Simulation summary

Within r2SCAN, Ag9Au17Sb (Imm2) is found to have a formation enthalpy of -0.04 eV/atom.

Within r2SCAN, MgRuAl2 (Fm-3m) is found to have a formation enthalpy of -0.32 eV/atom.

Within r2SCAN, K2TaMo5Te6 (Pm) is found to have a formation enthalpy of -0.59 eV/atom.

PbSiC2 (Pna2_1) was studied in r2SCAN, where its formation enthalpy equals 0.60 eV/atom.

Within r2SCAN, Lu12Zr11PO41N (Cm) is found to have a formation enthalpy of -3.57 eV/atom.

Within r2SCAN, Al4Ge3O12 (P2/m) is found to have a formation enthalpy of -2.59 eV/atom.

Hf4Tl2C3 (C2/m) was studied in r2SCAN, where its formation enthalpy equals -0.74 eV/atom.

Sr3CaBi12 (Im-3m) was studied in r2SCAN+rVV10, where its formation enthalpy equals -0.49 eV/atom.

L11 NiCu was studied in r2SCAN, where its formation enthalpy equals 0.04 eV/atom.

Within r2SCAN, Tc5Si3 (I4/mcm) is found to have a formation enthalpy of -0.43 eV/atom.

Hf6W3Mo2Re6Zn (C2) was studied in r2SCAN, where its formation enthalpy equals -0.31 eV/atom.

Hf3Pt2C2 (R-3m) was studied in r2SCAN, where its formation enthalpy equals -0.89 eV/atom.

Within r2SCAN+U, TlFe(BO3)2 (R-3) is found to have a formation enthalpy of -2.00 eV/atom.

Within r2SCAN, Ho5Pt3 (P6_3/mcm) is found to have a formation enthalpy of -1.13 eV/atom.

Within r2SCAN, SrNi7Si3 (P4/nmm) is found to have a formation enthalpy of -0.41 eV/atom.

Within r2SCAN, Hf10Ge4Si8SbTe (Pmmn) is found to have a formation enthalpy of -0.72 eV/atom.

Within r2SCAN+rVV10, BaIr2As2 (I4/mmm) is found to have a formation enthalpy of -0.75 eV/atom.

Within r2SCAN, NiIr3Si4 (R3) (no spin) is found to have a formation enthalpy of -0.55 eV/atom.

PbVO4 (I4_1/a) was studied in r2SCAN+U, where its formation enthalpy equals -1.85 eV/atom.

Within r2SCAN, Na4YSb3Te8 (P4_332) is found to have a formation enthalpy of -0.79 eV/atom.

FeSi2 (P4/mmm) was studied in r2SCAN, where its formation enthalpy equals -0.21 eV/atom. In the lab, it shows a formation enthalpy of -77.8 kJ/mol, or -0.269 eV/atom (tetragonal).

TlCuZn6Be6S14 (R3) was studied in r2SCANh, where its formation enthalpy equals -0.96 eV/atom.

CsZr4Ga2Sn2 (Cmmm) was studied in r2SCAN, where its formation enthalpy equals -0.53 eV/atom.

KNa2SrPd6B2 (P6/mmm) was studied in r2SCAN, where its formation enthalpy equals -0.38 eV/atom.